Simulation summary

G0W0 with the Bethe-Salpeter equation (from r²SCAN) gives K2HfAs2O6 (R-3m) a lowest direct excitonic transition energy from G₀W₀ and the Bethe–Salpeter equation of 5.44 eV and a calculated exciton binding energy included in the optical gap of 0.89 eV.

G0W0 with the Wannier-Mott model (from r²SCAN) gives LiAlC (F-43m, cubic) a lowest direct excitonic transition energy from G₀W₀ and the Bethe–Salpeter equation of 4.52 eV.

G0W0 with the Wannier-Mott model (from r²SCAN) predicts that NaAlSeS (Pna2<sub>1</sub>, orthorhombic) has a lowest direct excitonic transition energy from G₀W₀ and the Bethe–Salpeter equation of 5.02 eV.

G0W0 with the Bethe-Salpeter equation (from r²SCAN) predicts that In<sub>2</sub>(BF<sub>4</sub>)F (P-1, triclinic) has a lowest direct excitonic transition energy from G₀W₀ and the Bethe–Salpeter equation of 4.29 eV and a calculated exciton binding energy included in the optical gap of 0.78 eV.

G0W0 with the Bethe-Salpeter equation (from r²SCAN) predicts that TiWO<sub>2</sub>(PO<sub>4</sub>)<sub>2</sub> (P4/n, tetragonal) has a lowest direct excitonic transition energy from G₀W₀ and the Bethe–Salpeter equation of 3.82 eV and a calculated exciton binding energy included in the optical gap of 1.17 eV.